Within PBEsol on HSE06 geometries, a Mg dopant on a Zr site adjacent to a Si dopant on a Zr site in monoclinic zirconium(IV) oxide [P2<sub>1</sub>/c, #14] (charge -1, spin 1/2, about C1 symmetry, nucleus: Mg with 7 O at 2.04 to 2.42 Å, part of the defect, 4.79 Å from the atom with the most spin) (remark: this charge is never the stable one; the isotropic part lacks core polarization) is found to have a ²⁵Mg isotropic hyperfine coupling constant of -0.02 MHz and an anisotropic ²⁵Mg hyperfine coupling constant b (A∥ = a + 2b) of -0.10 MHz.
Within r2SCAN on HSE06 geometries, a Na dopant on a Mg site adjacent to the H interstitial in magnesium monoxide (charge -1, spin 1/2, about C3v symmetry, nucleus: Mg with 1 H at 1.86 Å and 6 O at 2.09 to 2.19 Å, 1.86 Å from the atom with the most spin, mean of 3 alike) (remark: this charge is never the stable one; the isotropic part lacks core polarization) is found to have a ²⁵Mg isotropic hyperfine coupling constant of 1.85 MHz and an anisotropic ²⁵Mg hyperfine coupling constant b (A∥ = a + 2b) of -0.80 MHz.
Within DD-PBE0 on HSE06 geometries, a substitutional As impurity adjacent to a substitutional Mg impurity in cubic diamond (carbon) (charge 0, spin 1/2, about C3v symmetry, nucleus: Mg with 9 C at 1.82 to 2.19 Å and 1 As at 2.19 Å, part of the defect, 2.19 Å from the atom with the most spin) (remark: the isotropic part lacks core polarization) is found to have a ²⁵Mg isotropic hyperfine coupling constant of -36.8 MHz and an anisotropic ²⁵Mg hyperfine coupling constant b (A∥ = a + 2b) of -0.11 MHz.
Within r2SCAN on HSE06 geometries, a C dopant on a B site adjacent to a Mg dopant on a B site in h-boron nitride [P6<sub>3</sub>/mmc, #194] (at the measured lattice, charge -1, spin 1/2, about C1 symmetry, nucleus: Mg with 4 N at 1.88 to 2.23 Å, part of the defect, 2.75 Å from the atom with the most spin) (remark: this charge is never the stable one; the isotropic part lacks core polarization) is found to have a ²⁵Mg isotropic hyperfine coupling constant of -5.89 MHz and an anisotropic ²⁵Mg hyperfine coupling constant b (A∥ = a + 2b) of -0.62 MHz.
Within PBEsol on HSE06 geometries, a Mg dopant on a Si site adjacent to a P dopant on a C site in 4H-carborundum [P6<sub>3</sub>mc, #186] (4H polytype, charge +2, spin 3/2, on the quasi-cubic site of C and the quasi-cubic site of Si, about C3v symmetry, nucleus: Mg with 4 C at 2.09 to 2.36 Å and 1 P at 2.39 Å, part of the defect, 2.09 Å from the atom with the most spin) (remark: the isotropic part lacks core polarization) is found to have a ²⁵Mg isotropic hyperfine coupling constant of -3.94 MHz and an anisotropic ²⁵Mg hyperfine coupling constant b (A∥ = a + 2b) of 0.77 MHz.
A Ca dopant on a Ga site adjacent to a Mg dopant on a Ga site in gallium mononitride (charge 0, spin 1, about C1 symmetry, nucleus: Mg with 4 N at 2.00 to 2.09 Å, part of the defect, 2.09 Å from the atom with the most spin) was studied in DD-PBE0 on HSE06 geometries (remark: the isotropic part lacks core polarization), where its ²⁵Mg isotropic hyperfine coupling constant equals 1.96 MHz and its anisotropic ²⁵Mg hyperfine coupling constant b (A∥ = a + 2b) equals -0.23 MHz.
Within HSE06, a C dopant on a Si site adjacent to a Mg dopant on a Si site in β-trisilicon tetranitride [P6<sub>3</sub>/m, #176] (charge -1, spin 1/2, about C1 symmetry, nucleus: Mg with 4 N at 1.94 to 2.02 Å, part of the defect, 3.24 Å from the atom with the most spin) (remark: the isotropic part lacks core polarization) is found to have a ²⁵Mg isotropic hyperfine coupling constant of 1.21 MHz and an anisotropic ²⁵Mg hyperfine coupling constant b (A∥ = a + 2b) of -0.11 MHz.
A C dopant on an O site adjacent to a Mg dopant on a Ga site in beta-gallium sesquioxide (charge 0, spin 1/2, on the O site with 3 Ga at a mean 1.91 Å and the Ga site with 6 O at a mean 2.00 Å, about C1 symmetry, nucleus: Mg with 5 O at 1.98 to 2.10 Å, part of the defect, 2.74 Å from the atom with the most spin) was studied in DD-PBE0 on HSE06 geometries (remark: the isotropic part lacks core polarization), where its ²⁵Mg isotropic hyperfine coupling constant equals -3.42 MHz and its anisotropic ²⁵Mg hyperfine coupling constant b (A∥ = a + 2b) equals -0.69 MHz.
A F dopant on an O site adjacent to a Mg dopant on a Hf site in hafnium zirconate [Pc, #7] (polar orthorhombic phase, Hf and Zr in alternate (001) planes, charge 0, spin 1/2, on the O site with 1 Hf and 2 Zr at a mean 2.11 Å, about C1 symmetry, nucleus: Mg with 6 O at 2.09 to 2.34 Å and 1 F at 2.28 Å, part of the defect, 2.1 Å from the atom with the most spin) was studied in DD-PBE0 on HSE06 geometries (remark: this charge is never the stable one; the isotropic part lacks core polarization), where its ²⁵Mg isotropic hyperfine coupling constant equals 2.86 MHz and its anisotropic ²⁵Mg hyperfine coupling constant b (A∥ = a + 2b) equals -0.24 MHz.